Crystal  Space group  Theory  Remark  Magnetic moment [μ_B/atom]
Au1 C2 Nb2 S1 Ta1  P3m1  DFT (r2SCAN)  -  0.00
Cd8 Hg4 Mg3 S16 Sn1  P-4m2  HSEsol  -  0.00
As4 In1 Pr5  Cmcm  r2SCAN+rVV10  4f moments left out  0.00
Ba1 Hg3 Te5 Zn1  P213  r2SCAN+rVV10  -  0.00